DFT results

Task: estimate the DFT-r2SCAN result for SrVO3Cl [Pnma].
Answer: ε∞ 3.88, lattice contribution to the static dielectric constant 9.83, refractive index 1.97, double refraction 0.313, below-gap reflectance 0.107 and electronic polarizability αe 10.8 Å³ per formula unit

Q: What does DFT-r2SCAN give for NdBi2O4I [P4/mmm]?
A: The ε∞ is 6.05, the lattice contribution to the static dielectric constant is 24.1, the refractive index is 2.46, the double refraction is 0.223, the below-gap reflectance is 0.178 and the electronic polarizability αe is 23.1 Å³ per formula unit.

Q: What does DFT-HSE06 give for VO(SeO3) (vanadyl selenite) [P2_1/c]?
A: The ε∞ is 3.90, the refractive index is 1.97, the double refraction is 0.176, the below-gap reflectance is 0.107 and the electronic polarizability αe is 9.08 Å³ per formula unit.

Q: What does r2SCAN+U and HSE06 give for CoP4O11 (cobalt ultraphosphate) [P2_1/c]?
A: The ε∞ is 2.43, the lattice contribution to the static dielectric constant is 2.49, the refractive index is 1.56, the double refraction is 0.027, the below-gap reflectance is 0.048 and the electronic polarizability αe is 16.2 Å³ per formula unit.